Calculated properties

crystal	case	functional	remark	result
α-cristobalite SiO2(101) with 4.9 single silanols per nm²	etch step (*O)3SnF + HCl(g) → (*O)2SnClF···*OH (HCl adding across the Sn-O back bond; Sn in place of the reacting Si atom), 1.63 nm² cell	r2SCAN+rVV10	-	HOMO level of the slab before the etch step (E<sub>vac</sub> = 0) -8.28 eV; vacuum-referenced lowest unoccupied eigenvalue of the slab prior to the step -3.32 eV; change in outward dipole moment per cell from the initial surface to the transition state 0.07 e Å
otherwise bare anatase TiO<sub>2</sub>(101) slab carrying 1.7 adsorbed HF per nm²	1.16 nm² cell	r2SCAN+rVV10	-	valence band maximum of the slab relative to vacuum -7.81 eV; lowest empty electronic level of the slab, measured from vacuum -5.05 eV
Si<sub>0.5</sub>Ge<sub>0.5</sub>(100) fully covered by OH–Si–Ge–H dimers, with the adsorbates on alternating sides of the row	etch step (*Ge)(*GeH)(*Si)Si(OH) + HF(g) → (*Ge)(*GeH)(*Si)SiF + H2O(g) (HF replacing OH), at the Si that starts bonded to O at 1.66, Si at 2.36, Ge at 2.40 and Ge at 2.47 Å, whose 1.66 Å bond breaks, 1.22 nm² cell	r2SCAN+rVV10	its k-points omit Γ, so the gap may be too wide; one random arrangement of the alloy	HOMO level of the slab before the etch step (E<sub>vac</sub> = 0) -4.73 eV; vacuum-referenced lowest unoccupied eigenvalue of the slab prior to the step -3.24 eV; position of the slab's highest occupied electronic level after the step and loss of any gaseous product (vacuum level set to zero) -4.91 eV
amorphous Si3N4 with 4.3 NH2 and 4.3 NH per nm²	etch step (*N)SiF3 + HF(g) → *NH + SiF4(g) (HF breaking the last Si-N back bond; once the site has reacted with 2 HF; the site also has a dative bond to *NH2), at the Si that starts bonded to F at 1.61, F at 1.61, F at 1.63, N at 1.73 and N at 2.15 Å, whose 1.73 Å bond breaks, 1.16 nm² cell	r2SCAN+rVV10	one patch of a glass that a learned potential made; one site of one small amorphous model; the surface is metastable, as it has a lower form	HOMO level of the slab before the etch step (E<sub>vac</sub> = 0) -4.94 eV; vacuum-referenced lowest unoccupied eigenvalue of the slab prior to the step -0.98 eV
Si(100)-2×1 with the dangling bond of every dimer atom saturated by one Cl	etch step (*Si)2(*SiCl)SiCl + HCl(g) → (*Si)(*SiCl)SiCl2 + *SiH (HCl breaking the Si-Si back bond; biaxially strained by -2%), 1.14 nm² cell	r2SCAN+rVV10	its k-points omit Γ, so the gap may be too wide	HOMO level of the slab before the etch step (E<sub>vac</sub> = 0) -6.03 eV; vacuum-referenced lowest unoccupied eigenvalue of the slab prior to the step -4.59 eV
initially bare monoclinic HfO<sub>2</sub> (-111) surface after exchanging 0.8 O nm⁻² for 2 Br apiece	1.31 nm² cell	r2SCAN+rVV10	-	valence band maximum of the slab relative to vacuum -6.92 eV; lowest empty electronic level of the slab, measured from vacuum -2.78 eV
initially bare monoclinic ZrO<sub>2</sub> (-111) surface after exchanging 5.3 O nm⁻² for 2 Cl apiece	1.33 nm² cell	HSE06//r2SCAN+rVV10	a rebuilt layer, which a real surface needn't reach	valence band maximum of the slab relative to vacuum -8.90 eV; lowest empty electronic level of the slab, measured from vacuum -4.81 eV
(0001) surface of α-Al<sub>2</sub>O<sub>3</sub> with 2.9 HCl per nm² adsorbed on the clean surface	1.37 nm² cell	HSE06//r2SCAN+rVV10	-	valence band maximum of the slab relative to vacuum -8.89 eV; lowest empty electronic level of the slab, measured from vacuum -3.20 eV